crystal	symmetry	system	method	electron affinity at the semilocal level [eV]	IE (semilocal DFT) [eV]
Cu2As4S3Cl2	P21/m	(001) surface	r²SCAN+rVV10	4.15	5.75
(001)-oriented SbOCl surface	P4/nmm	-	r²SCAN+rVV10	5.05	7.16
BiGaS3	Ama2	(010) surface	r²SCAN+rVV10	4.54	6.49
CuGaI4	I-4	(100) surface	r²SCAN+rVV10	3.94	5.83
(100)-oriented ZnK2GeS4 surface	I-4	-	r²SCAN+rVV10	3.05	6.04
BiCuW2O8	P-1	(001) surface	r²SCAN+rVV10	3.28	4.56
(101)-oriented Cd3SiO5 surface	P4/nmm	-	r²SCAN+rVV10	4.79	6.33
(0001)-oriented BiAg2NaCl6 surface	R-3	-	r²SCAN+rVV10	4.06	7.54